{"compound": "BaSrCa4P2Sb2", "space_group": "I4mm", "method": "DFT (LDA)", "cell volume per atom [Å³/atom]": 34.2}
{"compound": "Cr₂Co₅Ni", "space_group": "I4/mmm", "method": "PET-OMat-S (machine-learned potential)", "cell volume per atom [Å³/atom]": 10.8}
{"compound": "BaLiCdGa₂", "space_group": "C2", "method": "DFT-r2SCAN", "cell volume per atom [Å³/atom]": 24.6}
{"compound": "V₄NiGa", "space_group": "Cmmm", "method": "SevenNet-0 (machine-learned potential)", "cell volume per atom [Å³/atom]": 13.4}